Calculated properties

ordered Ta0.875Nb0.125 (#139), (100) facet, 9.3 Å thick film | vdW-DF2 (remark: doubtful) | mean density of states in a window of roughly ±0.2 eV centred on EF: 1.377 states/eV per atom
ordered Ga0.5Al0.5P0.625As0.375 (#25), neutral point defect P_Ga (site 2 of 4), 32-site supercell, all Δμ = 0 relative to the elemental phases | DFT (LDA) (remark: doubtful: it includes the strain energy of another functional's geometry) | formation energy: 2.31 eV